Calculated properties

According to r2SCAN, the (21-30) surface of SiO2 (space group P6322) (ending in O over Si2O, O and O, from the bulk band edges) has an ionization potential of 9.80 eV. In experiments on SiO2 (amorphous), the ionisation energy is 9.4 eV.

At the r2SCAN with HSE06 band edges level, interstitial Ge in γ-Ge3N4 (space group Fd-3m) (in equilibrium with the phases into which the crystal would decompose) (remark: further charges may be stable) shows an energy of defect formation with the Fermi level at the gap centre of 7.08 eV.